DFT results

With r²SCAN, we obtain for tetragonal Er2Ba3O5Te in P4/mmm a formation energy of -3.22 eV/atom.

With r²SCAN+rVV10, we obtain for cubic ZnCd3Te4 in P-43m a formation energy of -0.51 eV/atom.

With r²SCAN, we obtain for rhombohedral SnZrO3 in R-3 a formation energy of -2.68 eV/atom.

Calculations on orthorhombic W7Rh16SeO48 in Fmmm with r²SCAN yield a formation energy of -1.43 eV/atom.

With r²SCAN+rVV10, we obtain for rhombohedral CuSbS3 in R-3 a formation energy of -0.25 eV/atom.

Calculations on tetragonal Bi2GaIn in I-42d with r²SCAN yield a formation energy of -0.05 eV/atom.

Calculations on tetragonal KMoO5PCl in P4/nmm with r²SCAN+U yield a formation energy of -2.25 eV/atom.

Calculations on monoclinic AuTeSe in P2/c with r²SCAN+rVV10 yield a formation energy of -0.06 eV/atom.

Calculations on HfMnSi in Pnma with r²SCAN yield a formation energy of -0.72 eV/atom.

Calculations on tetragonal K4SeBr2 in I41/amd with r²SCAN+rVV10 yield a formation energy of -1.64 eV/atom.

Calculations on monoclinic Ga20Ag3TlS32 in C2 (ISPIN = 1) with HSE yield a formation energy of -0.73 eV/atom.

Calculations on orthorhombic Zn3SeS2 in Imm2 with r²SCAN yield a formation energy of -0.93 eV/atom.

Calculations on orthorhombic Al2Zn3Y3 in Cmcm with r²SCAN yield a formation energy of -0.47 eV/atom.

With HSE, we obtain for tetragonal NpLi4O5 in I4/m a formation energy of -2.50 eV/atom.

Calculations on orthorhombic NbTiHfC3 in Imm2 with r²SCAN yield a formation energy of -0.91 eV/atom.

With r²SCAN, we obtain for orthorhombic ZnCu2SiTe2S2 in Fmm2 a formation energy of -0.38 eV/atom.

With r²SCAN+rVV10, we obtain for cubic MgEr2Te4 in Fd-3m a formation energy of -1.46 eV/atom.

With r²SCAN+rVV10, we obtain for tetragonal In2CuLiSe4 in I-4 a formation energy of -0.78 eV/atom.

Calculations on rhombohedral Cd3Cu2P10 in R3m with r²SCAN yield a formation energy of -0.19 eV/atom.

Calculations on orthorhombic Y2SiP in Cmcm with r²SCAN yield a formation energy of -1.37 eV/atom.

Calculations on Ba2Ga3Ge in P-6m2 with r²SCAN+rVV10 yield a formation energy of -0.62 eV/atom.

With HSE, we obtain for BiAlTeO6 in P-31c a formation energy of -1.68 eV/atom.

With PBE0, we obtain for rhombohedral NbSc15Mg8O32 in R-3m a formation energy of -3.37 eV/atom.

Calculations on orthorhombic ZnMg5N4 in Pmmn with r²SCAN yield a formation energy of -0.70 eV/atom.

With HSE, we obtain for β-Sn in I41/amd a formation energy of 0.11 eV/atom. Experimentally, Sn (grey, Fd-3m) has a formation enthalpy of -2.09 kJ/mol (298 K, relative to white Sn).

Calculations on tetragonal SnMgAg2Te4 in I-42m with r²SCAN+rVV10 yield a formation energy of -0.34 eV/atom.

Calculations on NaNbO2 in P63/mmc (no spin) with r²SCAN+rVV10 yield a formation energy of -2.52 eV/atom.

With r²SCAN, we obtain for Sr2CaTi3O9 in P4/mmm a formation energy of -3.44 eV/atom.

With r²SCAN, we obtain for monoclinic Zr3Hf4N8 in C2/m a formation energy of -1.89 eV/atom.

Calculations on BaTb2PdO5 in P4/mbm with r²SCAN yield a formation energy of -2.98 eV/atom.

Calculations on hexagonal AlTi2 in P63/mmc with r²SCAN yield a formation energy of -0.34 eV/atom.

Calculations on CaPd5Te in P4/mmm with r²SCAN yield a formation energy of -0.48 eV/atom.